Simulation summary

Calculations on Cd4TeS3 (space group R3m) with HSE06 hybrid DFT (remark: or more) yield a HSE06-calculated hole mass m_h along the highest-mass direction of 50 m_e.